## VFe2Ni9 (P4/mmm)
r2SCAN + spin-orbit coupling results
orbital moment per Fe atom (M ∥ c): 0.054 μ_B
orbital moment per Fe atom (M ∥ a): 0.054 μ_B

## cubic MnTe (No. 216)
r2SCAN+rVV10 results
one-dimensional r.m.s. amplitude of vibration of manganese atoms at 298 K: 0.153 Å
one-dimensional r.m.s. amplitude of vibration of tellurium atoms at 298 K: 0.143 Å

## Y2MnIr4P3 (P-4m2)
r2SCAN + spin-orbit coupling results
magnetocrystalline anisotropy K: 4.64 MJ/m³
magnetic anisotropy energy (MAE): 4.7 meV per magnetic atom

## hexagonal HgO5RuSr (No. 176)
DFT (r2SCAN) results
main component Vzz of the EFG tensor at Hg: -58.4 ×10²¹ V/m²
ηQ(Hg): 0.23
modulus of the mercury nuclear quadrupole coupling e²Qq/h: 546 MHz
highest-frequency Hg NQR line: 276 MHz

## orthorhombic AuBaLaS2Te (No. 63)
r2SCAN+rVV10 results
main component Vzz of the EFG tensor at La: -5.83 ×10²¹ V/m²

## Ba2CaAl2As4 (C2/m), interstitial H
hybrid DFT (HSE06) results
trap level Et − Ev (+1/-1): 0.60 eV
trap depth Ec − Et (+1/-1): 0.23 eV

## monoclinic GeOSe (No. 14), at 300 K
r2SCAN+rVV10 results
grain-interior phonon thermal conductivity parallel to a at 100 nm grain size: 0.62 W/(m·K)
κL along b in a single 100 nm grain: 2.4 W/(m·K)
c-axis lattice thermal conductivity of a single 100 nm grain: 3.3 W/(m·K)

## tetragonal Mg4MnSTe4 (No. 82)
r2SCAN+rVV10 results
one-dimensional r.m.s. amplitude of vibration of magnesium atoms at 0 K: 0.063 Å
one-dimensional r.m.s. amplitude of vibration of manganese atoms at 0 K: 0.053 Å
one-dimensional r.m.s. amplitude of vibration of tellurium atoms at 0 K: 0.044 Å
one-dimensional r.m.s. amplitude of vibration of sulfur atoms at 0 K: 0.056 Å

## tetragonal Ir4LiSb4Ta3 (No. 121), 193Ir Mössbauer spectrum
DFT (r2SCAN) results
quadrupolar splitting for Ir: -0.59 mm/s
main component Vzz of the EFG tensor at Ir: -3.45 ×10²¹ V/m²
ηQ(Ir): 0.84

## tetragonal CoCr3Ir4 (No. 139)
r2SCAN + spin-orbit coupling results
magnetocrystalline anisotropy K: -17.1 MJ/m³
magnetic anisotropy energy (MAE): -2.8 meV per magnetic atom

## orthorhombic HfSi(110)/cubic HgPo(110) interface
r2SCAN+rVV10 results
remark: the work of separation and contact potential missed their lab checks
contact potential difference Φ(HfSi) − Φ(HgPo): -0.57 eV

## hexagonal H6HfK2 (No. 189), K-site Na (Na_K), in equilibrium with the phases into which the crystal would decompose
r2SCAN with HSE06 band edges results
charge-state +1 formation energy (EF at the VB maximum): -0.80 eV